Simulation summary

Q: What does HSE06@PBE give for GeSi2O6 [C2] (-2% biaxial strain in the (001) plane)?
A: The calculated band-gap energy is 6.8 eV.

Q: What does DFT-PBEsol give for wurtzite AlAs [P63mc]?
A: The low-frequency dielectric constant is 12.
In the lab, AlAs (zincblende, F-43m) shows a static permittivity of 10.1 (298 K).

Q: What does PBE+D3(BJ) give for Al8Se5S3 [Pm] (+2.4% biaxial strain in the (001) plane)?
A: The average electron effective mass is 0.47 m0.

Q: What does SevenNet-0 (machine-learned potential) give for MoAs [I41md]?
A: The enthalpy of formation is -0.2 eV per atom.